First-principles data

According to PBEsol, the (100) surface of ZrNbSb in Pnma (3.7 Å film) has a surface energy σ of 2.05 J/m2.
According to r²SCAN, Nb-site Co (Co_Nb) (site 2 of 2) in NbSe2 in P63/mmc (1 in 12) (remark: doubtful) has a cell spin magnetic moment of 3.893 μ_B.
According to TM, TaNiGe in Pnma has a density of states within about 0.4 eV of the Fermi energy of 0.555 states/eV per atom.
At the HSE06 level, Au substituting for Co (site 1 of 2) in MgCo6Zn6 in C2/m (1 in 12) (remark: doubtful: it includes the strain energy of another functional's geometry) shows a substitution energy of -0.08 eV.
According to r²SCAN, Ti substituting for Cu in CuAlTe2 in I-42d (1 in 8) has a cell spin magnetic moment of 2.982 μ_B and a largest on-site spin moment of 1.714 μ_B.
At the PBEsol+DMFT level, the Mg5MnPt6(001) surface in Immm (12.4 Å film) shows a long-time d-shell moment in the paramagnet (maximum over sites) of 3.894 μ_B and a largest equal-time local magnetic moment of any d shell of 3.990 μ_B.
According to PBEsol, Ca substituting for La in LaYbS3 in Cmcm (1 in 6) has a density of states within about 0.4 eV of the Fermi energy of 3.055 states/eV per atom.
At the HISS level, the O3-NaTiS2(11-20) surface in R-3m (13.9 Å film) shows a work function φ of 3.83 eV.
According to MS-PBEl, a neutral O interstitial in SnGeSi12 in R3m (56-atom cell) has a calculated HOMO-LUMO gap of 0.153 eV.
At the B3LYP level, a neutral N-on-P antisite (next to 4 Ga) in Ga3Al2N2P3 in I-4m2 (50-atom cell) shows a calculated widest gap in the density of states around EF of 1.355 eV and a calculated HOMO-LUMO gap of 1.355 eV.
At the r²SCAN level, O-site H (H_O) in antiperovskite Ba3SnO in Pm-3m (1 in 8) shows a substitution energy of 5.17 eV.
At the HSE06 level, Ag-site Cu (Cu_Ag) in SrAg2Al5 in Immm (1 in 8) shows a density of states within about 0.4 eV of the Fermi energy of 0.251 states/eV per atom.
According to HISS, the (100) surface of Mn3Si in Pmmn (4.1 Å film) has a density of states within about 0.2 eV of the Fermi energy of 0.398 states/eV per atom, a spin polarisation in the vicinity of the Fermi level of -29.92 % and a largest on-site spin moment of 3.857 μ_B.
At the PBEsol level, a (10-10) surface slab of ZrNi2Si (about 10 Å thick (on the ordered crystal's own axes), with Ru for the outermost Ni) shows a work function φ of 4.07 eV.
According to r²SCAN, Ba-site Sr (Sr_Ba) in BaPt2Zn2 in I4/mmm (1 in 5) has a density of states within about 0.4 eV of the Fermi energy of 0.343 states/eV per atom.
According to LDA, a neutral Te antisite on the Pb site (Te_Pb) in PbCdSeTe in R3m (28-atom cell, from the pure elements) (remark: doubtful: it includes the strain energy of another functional's geometry) has an E_form of 2.35 eV.
At the r²SCAN level, the CaV2O6(010) surface in C2/c (9.8 Å film) shows an electron affinity χ of 4.58 eV.
According to PBEsol+SOC, PrIrGe in Pnma has a calculated E_gap of 0.00 eV.
According to LDA, GaAlAsSb in R3m (remark: doubtful: it includes the strain energy of another functional's geometry) has a ΔEf of -0.25 eV per atom.
At the optB86b-vdW level, ScZnIn in P63mc (remark: doubtful: it includes the strain energy of another functional's geometry) shows a ΔEf of -0.41 eV per atom.
According to N12, WMo2Pt in Amm2 has a density of states within about 0.4 eV of the Fermi energy of 0.852 states/eV per atom.
According to r2SCAN+D3(BJ), O-site P (P_O) (next to 2 Cu) in Ca2CuO3 in Immm (1 in 15) has a substitution energy of 6.19 eV.
According to r²SCAN, a neutral missing Ni atom (v_Ni) in La2NiZnO6 in C2/m (40-atom cell) (remark: doubtful: the moment doesn't fit the electron count, so bands are partly filled on this k-mesh) has a cell spin magnetic moment of 3.857 μ_B and a largest on-site spin moment of 0.465 μ_B.
According to PBEsol, Sc2Ni3Sn2 in Cm has a volume per atom of 16.4 Å^3/atom.